Ta2Mo [Cmcm, no. 63] / DFT-r2SCAN / ρλ along the worst axis: 11.1 ×10⁻¹⁶ Ω m²
LiPt2Al [I4/mmm] / DFT-r2SCAN / electric field gradient (EFG) Vzz at lithium nuclei: -0.03 ×10²¹ V/m² / electric field gradient (EFG) Vzz at aluminum nuclei: -0.59 ×10²¹ V/m² / EFG asymmetry parameter η at the Al site: 0.00 / Al quadrupolar coupling constant CQ (absolute value): 2.09 MHz / highest-frequency Al NQR line: 0.626 MHz
TiMoN2 [P4/mmm, no. 123] / DFT-HSE06 / highest Mo on-site moment magnitude within atom-centered spheres: 1.07 μB
clinohedrite (CaZnSiO4·H2O) / DFT-r2SCAN / bulk modulus: 97 GPa